DFT results

HSEsol predicts that Fe1 O6 Ru1 Sr2 (space group P4/mmm) has a theoretical band gap of 0.00 eV.

r2SCAN gives Au1 Ti1 (space group Pm-3m) (on the lattice of TiPd) a net magnetic moment of 0.53 μB per atom.

PBEsol predicts that Bi2 K3 O9 Ta1 (space group P4/mmm) has a volume of 14.1 Å³ per atom.

LDA gives ordered PbS0.5Se0.5 (space group P4/nmm) (remark: without LO-TO splitting) a highest zone-center phonon frequency of 192 cm⁻¹.